Calculated properties

Within r2SCAN+rVV10, the band of the C-H stretch of CH bonded to two C and Ir (mixed with the antisymmetric C-H stretch of CH2 bonded to two C; 5 modes per cell) at the reacting site after the step O-H* + Ir(EtCp)(cod) → O-Ir(cod)* + EtCpH (cod = 1,5-cyclooctadiene) on (101) surface of α-cristobalite SiO2 with 4.9 Q³ silanols/nm² (cell area 1.6 nm²) (remark: such values missed their lab check in r2SCAN+rVV10; the product may have lower forms) is found to have a harmonic wavenumber (intensity-weighted mean) of 3059 cm-1, an anharmonic wavenumber (Morse estimate) of 2926 cm-1 and a harmonic wavenumber with D in place of H of 2263 cm-1.